Calculated properties

r²SCAN run on Cs4AgAuO (space group P21/m) finished: calculated band gap = 1.6 eV
r²SCAN run on CaHg(SO4)2 (space group P-3m1) finished: distance to the next valence band = 0.00 eV
r²SCAN run on Rb2NpF7 (space group C2/c) finished: calculated least direct gap = 0.94 eV, calculated band gap with spin-orbit coupling = 0.84 eV
r²SCAN run on La3Ni2Ge4 (space group C2/m) finished: mean Bader basin volume (La) = 22.6 Å³, mean Bader basin volume (Ni) = 18.1 Å³, mean Bader basin volume (Ge) = 23.7 Å³
r2SCAN+rVV10 run on Y8SnGe3Te4 (space group R-3m) finished: permittivity at 633 nm (ε1) = 5.7, permittivity at 633 nm (ε2) = 11
HSE run on ZnCoP2O7 (space group P-1) finished: sizes of the largest moments within atomic spheres (Co) = 2.63 μB
r²SCAN run on NiP2 (space group Pnnm) finished: elastic constant (C44) = 74.5 GPa, elastic constant (C55) = 142 GPa, elastic constant (C66) = 119 GPa
HSE run on K2SrUCl8 (space group P2/m) finished: calculated least direct gap = 3.19 eV
r²SCAN run on RbMoO3(IO3) (space group Pna21) finished: electron effective mass = 3.00 m_e
r²SCAN run on YWO4Br (space group P-1) finished: elastic constant (C24) = 3.3 GPa, elastic constant (C25) = -0.8 GPa, elastic constant (C26) = 2.3 GPa, elastic constant (C34) = 4.0 GPa, elastic constant (C35) = 3.5 GPa, elastic constant (C36) = 0.4 GPa
r²SCAN run on CaPd3Al2 (space group P6/mmm) finished: states at the Fermi level = 0.23 per eV per atom
r2SCAN shifted to the HSE06 gap+SOC run on BiInGeO5 (space group C2/c) finished: refractive index at 589 nm (at 11° from a) = 2.18, refractive index at 589 nm (at 34° from c) = 2.22, refractive index at 589 nm (along b) = 2.23